| crystal | system | method | remark | result |
|---|---|---|---|---|
| Ru(0001)-(2×2) with 0.25 ML of O in hcp sites | F atom (bonded to 2 Ru of the surface) of reacted CF2 (split into CF (on Ru) and F (on Ru)), θ = 0.99 nm⁻² | r2SCAN+rVV10 | other products may be lower | shortest F(adsorbate)–Ru(surface) bond length 2.08 angstrom; maximum bond length r_max(F–Ru_surf) 2.22 angstrom; Δz above the uppermost heavy atom of the adsorbate-free surface 0.5 angstrom |
| gaseous WOCl⁻ | triplet, anion of: chlorooxotungsten | ωB97X-D3(BJ) | a ground state's spin is unsure | zero-point energy correction 0.084 eV |
| solid Ga(C11H13N2O)(Me)2 (C11H13N2O has SMILES CC([O-])=CC(C)=NCc1ccccn1) | molecular crystal, space group Pnma, 4 formula units per primitive cell, hypothetical packing copied from the Al analogue | r2SCAN+rVV10//rev-vdW-DF2 | the same calculation in rev-vdW-DF2 missed its lab check on differences between like compounds | magnitude of the static lattice energy (vibrations neglected) 115.4 kJ mol⁻¹; sublimation enthalpy at 298 K, estimated as the static lattice energy magnitude minus 2RT 110.4 kJ mol⁻¹ |
| interstitial N₂ in amorphous InGaZnO_x (In:Ga:Zn = 5:1:6) | charge 0, as an N2 molecule, with N bonded to Zn at 2.13 Å, and N bonded to In at 2.56 Å | r2SCAN | a learned potential made the glass | interatomic distance in the N–N bond 1.095 angstrom; harmonic frequency of the defect's highest localized mode with the host clamped 2360 cm⁻¹; mean atoms-in-molecules (AIM) charge of that nitrogen -0.06 e |
| interstitial hydrogen in amorphous indium zinc oxide (In:Zn = 5:1) | charge +1, hydroxyl O bonded to In at 2.26, 2.32 and 2.41 Å, next O at 1.88 Å from H | r2SCAN | a learned potential made the glass; this method's wavenumbers just missed their lab check | ν_O-H (harmonic) 3287 cm⁻¹; O-H bond length 0.990 angstrom; net atomic charge of H from Bader analysis 0.61 e |
| layered Ruddlesden-Popper perovskite Sr₃Ti₂O₇ | (001)-oriented film under -0.5% biaxial strain, space group I4/mmm | PBEsol | not checked against measurements | energy cost of straining the stress-free cell 7.5 meV per formula unit; average biaxial stress (+ tensile, − compressive) -1.6 GPa |
| splitting of chemisorbed CH₃ into adsorbed CH₂ and a hydrogen adatom on Si-terminated NbSi₂(101̄2) | - | optB88-vdW//rev-vdW-DF2 | not checked against measurements | ΔrE for separately adsorbed species 0.11 eV |
| gas-phase dissociative electron attachment e⁻ + LuMe3 → LuMe2 + CH3⁻ | - | r2SCAN-D4//ωB97X-D3(BJ) | not checked against measurements | Eth (thermochemical, 0 K) 2.76 eV |
| 1st TS for Ge-Si cleavage with OH⁻(aq) as the etching species and the Ge(SiH₃)(OH)₂-SiH₃ cluster standing in for SiGe | 3 further explicit waters, etchant at 1 mol/L, associative path; at this point: Ge-O forms and H transfer | ωB97M-V/SMD//B3LYP-D4 | - | Ge-Si Wiberg bond order (bond to the leaving group) 0.94; intrinsic atomic orbital partial charge on the central germanium atom 0.85 e; IAO atomic charge on the departing Si atom 0.42 e; Wiberg index for the partially formed Ge-O bond 0.13 |
| coincidence interface of Cu(111) with O-terminated α-quartz SiO2(0001) | domain-matched at 4:1 surface unit cells, 0° twist, SiO₂ carrying strains of 2.8% and 2.8% | RPBE | not checked against measurements; an idealized interface; the bare oxygen-rich face may have a lower form; the clean interface may be only metastable | W_sep, cleavage plane in Cu behind its interfacial layer 2.24 J m-2 |
| SiI₂_ads on molybdenum (111) | - | RPBE//rev-vdW-DF2 | the same calculation in rev-vdW-DF2 missed its lab check on binding energies | free energy of adsorption with harmonic vibrational contributions at 200 °C and 10 Pa -1.76 eV; free energy of adsorption with harmonic vibrational contributions at 300 °C and 10 Pa -1.50 eV; free energy of adsorption with harmonic vibrational contributions at 400 °C and 10 Pa -1.23 eV |
| elemental silicon (Si) | Sc_Si center, spin-1/2 center with charge 0, near-Cs symmetry | DD-PBE0 on HSE06 geometries | sensitive to the k-mesh | total spin-up minus spin-down population of the Sc atoms 0.18 electrons; total spin-up minus spin-down population of the Si atoms 0.82 electrons |